First-principles data

Calculations on an O atom (bonded to H and C; donating an H bond to O) of intact adsorbed EtCOOH on dehydrated a-SiO₂ (strained, exposed Si sites, 1.4 free OH nm⁻²) (coverage 0.69 per nm²) with r2SCAN ΔSCF on r2SCAN+rVV10 geometries (remark: its lab check passed, but had no case like this; one small patch, and a learned potential made the glass; the surface is metastable, as it has a lower form; at best metastable, as a reacted form is lower) yield a core-level O 1s binding energy (from the vacuum level of the adsorbate-free surface, calibrated to one measured line) of 539.85 eV, a core-level O 1s binding-energy shift (relative to the substrate's own line) of 1.68 eV, an initial-state part of the O 1s shift (relative to the substrate's own line) of 1.66 eV and a final-state (screening) part of the O 1s shift (relative to the substrate's own line) of 0.02 eV.

With r2SCAN ΔSCF on r2SCAN+rVV10 geometries, we obtain for an O atom (bonded to C, and to 2 Hf of the surface) of intact adsorbed butanal on amorphous HfO₂ surface with OH at an areal density of 6.7 nm⁻² (coverage 0.84 per nm²) (remark: its lab check passed, but had no case like this; one small patch, and a learned potential made the glass; a bond of the surface opens) a core-level O 1s binding energy (from the vacuum level of the adsorbate-free surface, calibrated to one measured line) of 535.89 eV, a core-level O 1s binding-energy shift (relative to the substrate's own line) of 1.54 eV, an initial-state part of the O 1s shift (relative to the substrate's own line) of 0.87 eV and a final-state (screening) part of the O 1s shift (relative to the substrate's own line) of 0.67 eV.

With HSE06 ΔSCF on r2SCAN+rVV10 geometries, we obtain for a surface O atom (bonded to H and 2 Al; donating an H bond to O; 2.5 Å below the adsorbate-free surface's top heavy atom) beside reacted PCl3 (split into Cl2P (on O) and HCl (with H from the slab, with no bond to the surface)) on amorphous Al₂O₃ surface with OH at an areal density of 7.2 nm⁻² (coverage 0.90 per nm²) (remark: its lab check passed, but had no case like this; one small patch, and a learned potential made the glass; the surface is metastable, as it has a lower form; other products may be lower) a core-level O 1s binding energy (from the vacuum level of the adsorbate-free surface, calibrated to one measured line) of 537.84 eV and a core-level O 1s binding-energy shift (relative to the substrate's own line) of 1.84 eV.